First-principles data

- Mg3ZnO4 (space group Cmmm), +3.6% biaxial strain in the (001) plane: MS1 computed bandgap 3.29 eV
- rhombohedral In₄PSb₃ (space group R3m, No. 160), on the lattice of Ga4PSb3: optB86b-vdW computed bandgap 0.00 eV